DFT results

r2SCAN with HSE06 band edges predicts that a Cl-for-O substitution (Cl_O) in thortveitite-type In₂Si₂O₇ (2c site (0, 0, 0.5), most favorable growth conditions for this defect) (remark: further charges may be stable) has an E_form at the VBM (q = +1) of -0.90 eV.
r²SCAN predicts that the 193Ir Mössbauer spectrum of ScMgIrPt [P4mm] has a quadrupole splitting ΔE_Q of Ir of -1.28 mm/s, a V_zz(Ir) of -8.29 ×10²¹ V/m² and an iridium electric field gradient (EFG) asymmetry parameter of 0.00.
r²SCAN predicts that Sr₈GaAl₂ [C2/m] has a gallium electric field gradient (EFG) asymmetry parameter of 0.13.
r²SCAN gives ZrTi₅ [P6̄2m] an average Zr Bader charge of -0.32 e and an average Ti Bader charge of 0.12 e.
r²SCAN predicts that Pt2AgIn [Cmmm] has a V_zz(Pt) of 15.8 ×10²¹ V/m² and a platinum electric field gradient (EFG) asymmetry parameter of 0.54.
r2SCAN+rVV10 with HSE06 band edges predicts that I-42m Cu2CdGeTe4(110) on R-3m KBiS2(10-14) (remark: this method missed its lab check) has a conduction band offset E_c(film) − E_c(substrate) of 0.18 eV.
r2SCAN+U gives LiEuPd₂As₂ [P3̄m1] a Curie–Weiss temperature of -36 K.
r2SCAN+rVV10 gives RuVSe₄ [P1] a net spin moment of 0.00 μB/atom.
r2SCAN+rVV10 gives Zn₃Te₂Se [Cc] a 1D u_rms(Zn) at 0 K of 0.049 Å, a 1D u_rms(Te) at 0 K of 0.039 Å and a 1D u_rms(Se) at 0 K of 0.042 Å.
r2SCAN+SOC predicts that Fe₂Ni₃Ir [P2₁/m] has a m_orb(Ir) for M ∥ [1 0 0.57] of 0.108 μ_B and an Ir orbital moment for magnetization along the b axis of 0.094 μ_B.
r2SCAN+SOC predicts that Mn₃Ni₂ [P4/mmm] has a MCA constant of -0.77 MJ/m³ and a magnetocrystalline anisotropy energy of -0.062 meV per magnetic atom.
r2SCAN+SOC gives Mn₂NiRh₉ [P4/mmm] a MCA constant of -0.36 MJ/m³ and a magnetocrystalline anisotropy energy of -0.12 meV per magnetic atom.
r2SCAN with HSE06 band edges gives a vanadium antisite on the Y site in YVO₄ [I4₁/amd] an emission FWHM at 300 K for electron capture in charge state +1 of 0.61 eV.
r2SCAN with HSE06 band edges gives CuSe2 on 3C-SiC(001) (remark: this method failed its lab check) an n-type Schottky barrier of 0.21 eV.
r2SCAN+U+rVV10 predicts that YCu₂Cl₆ [P1̄] has a net spin moment of 0.00 μB/atom.
r2SCAN+rVV10 gives tetragonal TaP(001) on cubic LaSn₃(100) (remark: the work of separation and contact potential missed their lab checks) an ideal work of separation of 1.79 J/m2.
r2SCAN+rVV10 predicts that TiN(001) on top of W-terminated CuAl2-structured W₂B(001) has a wetting angle θ of 50 °.
r2SCAN+U+rVV10 shifted to the HSE06 gap predicts that Fr₂CoCl₅ [I4mm] has a n_o(589 nm) of 2.03 and a c-axis refractive index at 589 nm of 1.29.
r2SCAN+rVV10 predicts that cubic ThN(100) on cubic MgAl₂O₄(100) has an interface dipole of -0.58 eV.
HSE06 predicts that a randomly substituted solid solution of Sr(RuₓAs₁₋ₓ)₂O₆ (x = 0.75) [P3̄1m] has a calculated E_g of 2.07 eV.
r²SCAN predicts that RbAuO [I4/mmm] has a magnitude of the Au quadrupole coupling constant of 576 MHz and a highest Au NQR frequency of 289 MHz.
r²SCAN gives the 197Au Mössbauer spectrum of Ti2AuSi2 [P4/mbm] a quadrupole splitting ΔE_Q of Au of -0.46 mm/s, a V_zz(Au) of -4.36 ×10²¹ V/m² and a gold electric field gradient (EFG) asymmetry parameter of 0.00.
r2SCAN+SOC gives Zn₂FeAl₃O₈ [R3̄m] a MCA constant of 0.025 MJ/m³ and a magnetocrystalline anisotropy energy of 0.021 meV per magnetic atom.
r2SCAN+SOC predicts that hole transport in ScAl₃C₃ [P6₃/mmc] (remark: The undoped crystal's own electrons and holes change the coefficient by 10 μV/K or more up to 10¹⁹ per cm³ at 600 K and up to 10²⁰ at 900 K, and the second set's often at heavier doping and lower temperature too. Those values, of which some even have their sign reversed, hang on the gap, and on giving electrons and holes the same relaxation time. r2SCAN usually makes a gap too narrow. HSE06 gives these bands a gap of 0.74 eV) has a Seebeck coefficient S at T = 900 K and doping concentration 1e+18 cm⁻³ of -39 uV/K and a Seebeck coefficient S at T = 900 K and doping concentration 1e+19 cm⁻³ of 43 uV/K.